ordered La$_2$YSb$_{0.5}$P$_{1.5}$ [No. 38] by vdW-DF-cx (remark: doubtful: it includes the strain energy of another functional's geometry) => energy of formation -1.2 eV/atom
Au$_3$Cu [No. 139] by r2SCAN+SOC (remark: doubtful: it includes the strain energy of another functional's geometry) => energy of formation 0.0 eV/atom; vs experimental value: Au3Cu (phase not stated): formation enthalpy = -16.1 kJ/mol (298 K)
Sr$_2$CaBN$_3$ [No. 123] by LDA (remark: doubtful: it includes the strain energy of another functional's geometry) => energy of formation -1.2 eV/atom
MgCdZnSe3 [Imm2] by PET-OMat-S (machine-learned potential) => energy of formation -0.9 eV/atom
TaRhCu$_4$ [No. 216] by optB86b-vdW => energy of formation -0.1 eV/atom
AgCu4Zn5 [P4/mmm] by HSE06 (remark: doubtful: it includes the strain energy of another functional's geometry) => energy of formation -0.1 eV/atom
Cs4Ca2Cl4I3Br [Amm2] by AM05 (remark: doubtful: it includes the strain energy of another functional's geometry) => energy of formation -2.3 eV/atom
PdAuAgIn [No. 119] by r2SCAN+SOC (remark: doubtful: it includes the strain energy of another functional's geometry) => energy of formation -0.3 eV/atom
ordered Hf$_{0.6}$Zr$_{0.4}$S$_{0.4}$Se$_{1.6}$ [No. 8] by rVV10 => energy of formation -1.4 eV/atom
Sn$_3$Ge$_5$Si$_4$ [No. 6] by SG4 => energy of formation 0.1 eV/atom
Nb$_3$Co$_4$Ge$_4$ [No. 71] by r2SCAN => energy of formation -0.3 eV/atom
ordered Zr$_{0.75}$Ti$_{0.25}$PtPd$_2$ [No. 139] by HSE06 => energy of formation -1.0 eV/atom
MgHgS2 [Pmn21] by PET-OMAD-S (machine-learned potential) => energy of formation -0.8 eV/atom
ZrTiCu [No. 107] by r2SCAN+SOC (remark: doubtful: it includes the strain energy of another functional's geometry) => energy of formation -0.1 eV/atom
V$_3$CrSe$_8$ [No. 166], free-standing 2D crystal, 1 layer by SCAN+rVV10 (remark: doubtful: it includes the strain energy of another functional's geometry) => energy of formation -0.7 eV/atom
NbCuSe$_2$ [No. 186] by r2SCAN => energy of formation -0.7 eV/atom
ordered HfSiTe$_{0.25}$S$_{0.75}$ [No. 107] by PBEsol => energy of formation -1.1 eV/atom
ordered Al$_{0.25}$Ga$_{0.75}$GeSe [No. 6] by rVV10 => energy of formation -0.4 eV/atom
VSnS$_4$ [No. 74] by PBEsol => energy of formation -0.6 eV/atom
Ag$_3$Cu [No. 129] by PBEsol => energy of formation 0.0 eV/atom
IrRhNi$_2$ [No. 119] by HSE06 (remark: doubtful: it includes the strain energy of another functional's geometry) => energy of formation 0.1 eV/atom
WTe$_2$ [No. 62] by rev-vdW-DF2 (remark: doubtful: it includes the strain energy of another functional's geometry) => energy of formation 0.0 eV/atom; vs experimental value: WTe2 (Pmn21): formation enthalpy = -38 kJ/mol, or -0.131 eV/atom (single crystal, 298.15 K, fluorine combustion calorimetry)
Sc$_2$C$_3$N$_6$ [No. 12] by PBEsol => energy of formation -0.8 eV/atom
Y$_3$ScSi$_6$Ge$_6$ [No. 8] by r2SCAN => energy of formation -0.4 eV/atom